Calculated properties

| Formula | Space group | Theory | Result |
|---|---|---|---|
| RhCo$_{5}$Ni$_{4}$ | P1 | DFT-LDA | electronic density of states near the Fermi level (within about 0.4 eV) 1.336 states/eV per atom; spin polarization around the Fermi energy -45.82 %; largest single-site spin moment (m$_{max}$) 1.659 μB |
| KRbCo$_{4}$Se$_{4}$ | Cmmm | DFT (PBEsol) | electronic density of states near the Fermi level (within about 0.4 eV) 0.859 states/eV per atom; spin polarization around the Fermi energy 22.92 %; arithmetic mean of the Voigt and Reuss shear moduli 29.33 GPa; modulus of elasticity (Hill average) 73.17 GPa; highest Gamma-point phonon wavenumber of the calculated cell 270.9 cm^-1; largest single-site spin moment (m$_{max}$) 0.767 μB |